DFT results

Task: estimate the DD-PBE0 on HSE06 geometries result for the complex formed by an Al dopant on a Ga site and a Ca dopant on a Ga site in wurtzite GaN (charge +1, spin 1, about C1 symmetry, nucleus: Ga with 4 N at 1.92 to 1.96 Å, 1.96 Å from the atom with the most spin, mean of 2 alike) (remark: the isotropic part lacks core polarization).
Answer: isotropic hyperfine parameter a(⁶⁹Ga) -48.3 MHz and Ga-69 dipolar hyperfine constant A_dip (A∥ = A_iso + 2A_dip) 1.21 MHz

Q: What does HSE06 give for an Os dopant on a Ga site in monoclinic Ga₂O₃ (charge +2, spin 3/2, on the Ga site with 6 O at a mean 2.00 Å, about Cs symmetry, nucleus: Ga with 4 O at 1.82 to 1.92 Å, 3.39 Å from the atom with the most spin) (remark: the isotropic part lacks core polarization)?
A: The isotropic hyperfine parameter a(⁶⁹Ga) is 9.43 MHz and the Ga-69 dipolar hyperfine constant A_dip (A∥ = A_iso + 2A_dip) is 1.28 MHz.